Q: What does Stillinger-Weber (force field) give for ordered ZnTe₀.₅S₀.₅ (space group P4̄m2, No. 115)?
A: The mean atomic volume is 24 Å3/atom.